First-principles data

[r²SCAN] Mn2Na3ScSe6 (C2/m): states at the Fermi level per eV per atom of its element (Mn 3d) = 0.54, states at the Fermi level per eV per atom of its element (Sc 3d) = 0.11, states at the Fermi level per eV per atom of its element (Se 4p) = 0.52
[r²SCAN] Ca3Au4Sn (R-3m): states at Fermi level with spin-orbit coupling = 0.43 per eV per atom
[r2SCAN+rVV10] C13H16FN5O2S2 (P-1): electrons per atom (filled shells, C 2p) = 2.8, band centre from the valence band top (filled shells, C 2p) = -5.19 eV, electrons per atom (filled shells, H 1s) = 0.7, band centre from the valence band top (filled shells, H 1s) = -5.66 eV, electrons per atom (filled shells, O 2p) = 4.8, band centre from the valence band top (filled shells, O 2p) = -3.58 eV
[r²SCAN] Al2InLa2 (P4/mbm): reflectance (450 nm) = 58 %, reflectance (550 nm) = 59 %, reflectance (633 nm) = 61 %, reflectance (650 nm) = 61 %
[r²SCAN] AgLi3Pu2Se6 (C2/m): nearest neighbours (Li–Se) = 2.73 Å, nearest neighbours (Pu–Se) = 2.82 Å, nearest neighbours (Ag–Se) = 2.89 Å
[r²SCAN] CuGa3Hf2 (Cm): mean Bader charge (Hf) = 1.40 e, mean Bader charge (Cu) = -0.71 e, mean Bader charge (Ga) = -0.70 e
[r2SCAN+rVV10] Ca2SnGeTe4 (P2/m): electron density of states mass = 0.38 m_e, effective density of conduction states at 300 K = 5.9e+18 per cm³, distance to the next conduction band = 0.10 eV, hole mass = 0.41 m_e, hole density of states mass = 0.37 m_e, effective density of valence states at 300 K = 5.6e+18 per cm³
[r²SCAN] P6Pd12Sr (R-3m): states at the Fermi level per eV per atom of its element (Sr 4d) = 0.53, states at the Fermi level per eV per atom of its element (Pd 4d) = 0.42, states at the Fermi level per eV per atom of its element (P 3p) = 0.69
[r2SCAN+U] Ca2Co5Fe3O24Sr6 (P1): states at the Fermi level = 0.11 per eV per atom
[r²SCAN] BaI5NbO16 (Cc): electrons per atom (filled shells, Ba 5p) = 5.9, band centre from the valence band top (filled shells, Ba 5p) = -9.82 eV, electrons per atom (filled shells, Nb 4d) = 2.6, band centre from the valence band top (filled shells, Nb 4d) = -3.46 eV, electrons per atom (filled shells, I 5p) = 2.2, band centre from the valence band top (filled shells, I 5p) = -4.88 eV
[r2SCAN+rVV10] C14H8I2N4 (P21/c): electron density of states mass = 7.0 m_e, effective density of conduction states at 300 K = 4.6e+20 per cm³, distance to the next conduction band = 0.00 eV, hole mass = 8.4 m_e, hole density of states mass = 12 m_e, effective density of valence states at 300 K = 1.1e+21 per cm³
[r2SCAN+rVV10] AlCl8Nb (Cmcm): mean electron effective mass = 8.40 electron masses